Simulation summary

- gaseous Rh(EtCp)Cl2: ωB97X-D3(BJ) molecular dipole moment 8.65 D